| Crystal | Symmetry | System | measured | Method | Remark | Result |
|---|---|---|---|---|---|---|
| TiPtAu(001) slab | #129 | slab thickness = 8.5 Å | - | DFT (r2SCAN) | - | calculated band gap 0.00 eV |
| CaB2SiO6 | #148 | S_O, dopant: S, 4.17% | - | DFT (r2SCAN) | - | calculated widest DOS gap near the Fermi level E_F 5.098 eV; calculated highest occupied to lowest unoccupied eigenvalue gap 5.098 eV |
| FePt4Pd | P4/mmm | (110) surface, 3.9 Å film | - | DFT-PBEsol | - | surface energy σ 2.34 J/m² |
| WC-type niobium nitride | #187 | Mo_Nb, dopant: Mo, 12.5% | - | DFT-PBEsol | - | density of states N(E) averaged over approximately E_F ± 0.4 eV 0.167 states/eV per atom |
| AgCu2 | #227 | neutral Ag_Cu, Cu-rich limit, 48-atom supercell | - | hybrid DFT (HSE06) | doubtful: it includes the strain energy of another functional's geometry | E_form 0.38 eV |
| VSe5 | - | atomically thin sheet | - | r²SCAN+D3(BJ) | - | WF 4.49 eV |
| NiCu6Al | #123 | Pt_Cu (next to 2 Al, 8 Cu and 2 Ni), 1 in every 24 substituted | - | SG4 | doubtful: it includes the strain energy of another functional's geometry | substitution energy E_sub -0.81 eV |
| ZrV2Ru3 | #123 | - | - | SevenNet-0 (machine-learned potential) | - | lowest zone-center optical phonon frequency (negative if imaginary) 65.65 cm^-1 |
| Pd3CuAgSb | #6 | - | - | HISS | doubtful: it includes the strain energy of another functional's geometry | ΔE_mix vs. Cmmm Pd3Ag2Sb and Cmmm Pd3Cu2Sb 17.67 meV/atom |
| Ga2Al2As3Sb | #156 | - | - | hybrid DFT (HSE06) | - | calculated widest DOS gap near the Fermi level E_F 0.692 eV; calculated highest occupied to lowest unoccupied eigenvalue gap 0.692 eV |
| Y2TeS(11-20) slab | #160 | slab thickness = 4.0 Å | - | hybrid DFT (HSE06) | - | density of states N(E) averaged over approximately E_F ± 0.2 eV 0.607 states/eV per atom |
| orthorhombic CaGe2O5 | - | Zn_Ge (6-fold site), 1 in every 8 substituted | - | hybrid DFT (HSE06) | - | substitution energy E_sub 5.05 eV |
| Pd2Cu13 | #2 | neutral Va_Cu (site 2 of 7), Cu-rich limit, 30-atom supercell | - | hybrid DFT (HSE06) | doubtful: it includes the strain energy of another functional's geometry | E_form 0.97 eV |
| Pt4Pd5Zn | #47 | - | - | DFT-PBEsol | - | Debye temperature from elastic constants 270.8 K |
| Ba2HgSbBi(100) slab | #36 | slab thickness = 4.9 Å | - | DFT-PBEsol | - | EA 1.74 eV |
| SrMnSn | #129 | neutral Sn_i, 24-site supercell | - | optPBE-vdW | - | total spin moment per cell 0.028 Bohr magnetons; maximum site-projected spin moment 3.689 Bohr magnetons |
| PtNi4CuAl6 | #99 | neutral Va_Ni (site 3 of 4), 24-site supercell | - | AM05 | - | density of states N(E) averaged over approximately E_F ± 0.4 eV 0.356 states/eV per atom |
| Ga2PAs | P21/m | - | GaP0.5As0.5 (alloy, F-43m): smallest direct gap 2.04 eV (polycrystal, 1e+17 carriers per cm³, 300 K, electroreflectance) | r²SCAN+SOC | - | calculated minimum direct energy gap 0.664 eV |
| Zr2RuOsFe2Sn2 | #111 | - | - | DFT-PBEsol | - | heat of formation -0.34 eV per atom |
| NbNi2 | #227 | Hf_Nb, 1 in every 8 substituted | - | OFR2 | doubtful | total spin moment per cell 8.484 Bohr magnetons |
| titanium disulfide (TiS2) | #141 | Mo_Ti, 1 in every 8 substituted | - | DFT-PBEsol | - | substitution energy E_sub 2.29 eV |
| InAl4As2Sb3(010) slab | #8 | slab thickness = 4.3 Å | - | hybrid DFT (HSE06) | - | calculated band gap 2.15 eV |
| ZrTeS4 | - | Br_S (next to 2 Te and 1 Zr) in a sheet, 1 in every 48 substituted | - | r²SCAN+D3(BJ)-ATM | - | total spin moment per cell 1 Bohr magnetons; maximum site-projected spin moment 0.173 Bohr magnetons |
| AuCu2Zn(100) slab | #119 | slab thickness = 9.4 Å | - | r²SCAN+rVV10 | - | surface energy σ 1.68 J/m² |
| Co7Ni2 | P-31m | neutral Co vacancy (next to 6 Co and 6 Ni), 27-atom cell | - | DFT (r2SCAN) | - | density of states N(E) averaged over approximately E_F ± 0.4 eV 0.988 states/eV per atom; DOS spin polarization near E_F -69.48 %; total spin moment per cell 41.2 Bohr magnetons; maximum site-projected spin moment 2.003 Bohr magnetons |
| Ga2AlB2P5 | Cm | (010) surface, 3.5 Å film | - | MS1 | doubtful: it includes the strain energy of another functional's geometry | surface energy σ 0.67 J/m² |
| CoCu3In6 | #156 | - | - | BEEF-vdW | - | calculated band gap 0.00 eV |
| ScRh3Si7 | #167 | Zn_Si (9-fold site), 1 in every 28 substituted | - | r²SCAN+SOC | doubtful: it includes the strain energy of another functional's geometry | substitution energy E_sub 0.14 eV |
| CoNi2Sn4 | #166 | Mn_Ni, 1 in every 8 substituted | - | DFT (r2SCAN) | doubtful | density of states N(E) averaged over approximately E_F ± 0.4 eV 0.487 states/eV per atom; total spin moment per cell 0.017 Bohr magnetons; maximum site-projected spin moment 3.359 Bohr magnetons |
| CsCl-type OsAl | - | - | a = 3 Å (CsCl type, 298 K), density 13.288 g/cm³ (X-ray) | DFT (r2SCAN) | - | unit-cell parameter a 2.997 angstrom; calculated density 13.40 g/cm3; mean nearest-neighbour distance 2.595 angstrom; shortest interatomic distance 2.595 angstrom |
| TaNbAgS4 | #156 | atomically thin sheet, 2-layer | - | HSE06+D3(BJ) | - | density of states N(E) averaged over approximately E_F ± 0.2 eV 0.291 states/eV per atom |
| SrMg5Zn2 | #71 | neutral Va_Mg (9-fold site), relative to the pure elements, supercell of 24 atoms | - | DFT (r2SCAN) | - | E_form 1.17 eV |